{"compound": "Zr3P (zirconium phosphide)", "space_group": "No. 62", "system": "(121) face", "method": "GGA-PBEsol", "surface energy [J/m2]": 2.0}